{"formula": "gaseous InCl2(StBu)", "case": "name: (tert-butanethiolato)dichloroindium", "xc": "G0W0@ωB97X-D3(BJ)//ωB97X-D3(BJ)", "remark": "not checked against measurements", "binding energy of occupied level 2, counted from the highest, with levels of like energy grouped [eV]": 10.6, "binding energy of occupied level 3, counted from the highest, with levels of like energy grouped [eV]": 11.5, "binding energy of occupied level 4, counted from the highest, with levels of like energy grouped [eV]": 12.0, "binding energy of occupied level 5, counted from the highest, with levels of like energy grouped [eV]": 12.2, "binding energy of occupied level 6, counted from the highest, with levels of like energy grouped [eV]": 12.4, "binding energy of occupied level 7, counted from the highest, with levels of like energy grouped [eV]": 12.7}